| formula | space group | theory | result |
|---|---|---|---|
| beryllium vanadium fluoride Be₂VF₆ | P1̄ | r2SCAN+U | volume 11.7 A^3/atom |
| double perovskite ReMnBa₂O₆ | - | PBE | density 7.33 g/cm3; energy above the lowest-energy combination of other phases 36 meV/atom; energy of cohesion 5.62 eV/atom; electronic density of states at the Fermi level N(E_F) 0.33 per eV per atom |